Computed values

* MgCuNi$_{2}$C (P4/mmm, no. 123): PET-OMat-S (machine-learned potential) (remark: without LO-TO splitting) highest Γ-point phonon frequency 604 1/cm
* Ga3Al2N4P (R3m), +1% biaxial strain in the (10-10) plane: GGA-PBEsol (remark: without LO-TO splitting) highest Γ-point phonon frequency 700 1/cm
* Cs2Sr2SbAs (P4mm): GGA-PBEsol (remark: without LO-TO splitting) highest Γ-point phonon frequency 145 1/cm
* CsNa2RhCl6 (R-3), at 6 GPa: GGA-PBEsol (remark: without LO-TO splitting) highest Γ-point phonon frequency 355 1/cm
* CdHg$_{3}$S$_{4}$ (P$\bar{4}$3m, no. 215): HSE (remark: without LO-TO splitting) highest Γ-point phonon frequency 282 1/cm
* rutile (TiO$_{2}$), sheared by +5.4% between the [110] and [001] axes: GGA-PBEsol (remark: without LO-TO splitting) highest Γ-point phonon frequency 796 1/cm [measured: unstrained TiO2 (rutile, P42/mnm): highest zone-centre phonon = 826 cm⁻¹ (single crystal, B2g mode)]
* Pb$_{3}$ZnSe$_{3}$Te (R3m, no. 160), at the lattice parameters of Pb$_{3}$CdSe$_{3}$Te: HSE (remark: without LO-TO splitting) highest Γ-point phonon frequency 150 1/cm
* NbSe$_{2}$Cl$_{2}$ (C2/m, no. 12): r2SCAN+D3(BJ) (remark: without LO-TO splitting) highest Γ-point phonon frequency 354 1/cm
* CsKPdC$_{2}$ (P3m1, no. 156): rev-vdW-DF2 (remark: without LO-TO splitting) highest Γ-point phonon frequency 1809 1/cm
* Y$_{2}$La$_{2}$ON$_{3}$ (Pm, no. 6): r²SCAN (remark: without LO-TO splitting) highest Γ-point phonon frequency 501 1/cm
* NbZnI4 (C2/m), on the lattice of NbCdI4: r2SCAN+D3(BJ) (remark: without LO-TO splitting) highest Γ-point phonon frequency 207 1/cm
* Ga$_{7}$N$_{2}$P$_{5}$ (R3m, no. 160): r²SCAN (remark: without LO-TO splitting) highest Γ-point phonon frequency 633 1/cm